Computed values

crystal, symmetry, case, method, remark, result
tetragonal Sn₂TiO₄, P4₂/mbc, "P atom occupying a Sn lattice site (P_Sn), site fraction 1/8", DFT-PBEsol, -, calculated ε(lowest unoccupied) − ε(highest occupied) 0.000 eV
tetragonal AuAgIn, I4mm, "(1 1 0) surface, t_film = 11.2 Å", HISS, -, electronic DOS in a window of about ±0.2 eV centered on the Fermi energy 0.198 states/eV per atom
tetragonal BaMg, P4/mmm, "(1 1 0) surface, t_film = 12.2 Å", DFT-HSE06, -, workfunction 2.47 eV
tetragonal ordered MgZr₀.₅Ti₀.₅, P4mm, -, DFT (LDA), doubtful: it includes the strain energy of another functional's geometry, formation energy 0.04 eV per atom
monoclinic Sc₂RhGeSi, C2/m, -, DFT-HSE06, doubtful: it includes the strain energy of another functional's geometry, formation energy -1.15 eV per atom
HfSn3S4Se4, Cm, "sheet, 2 layers", r2SCAN+D3(BJ), -, cleaving energy 0.31 J/m2
LaYBi, P4/nmm, "(100) surface, 4.6 Å film", DFT-r2SCAN, -, electronic DOS in a window of about ±0.2 eV centered on the Fermi energy 1.382 states/eV per atom
NaNpCO5, Pmn21, "neutral O interstitial, 32-atom cell", DFT-PBEsol, -, total spin moment ms of the cell 6 μB; maximum local spin moment 1.308 μB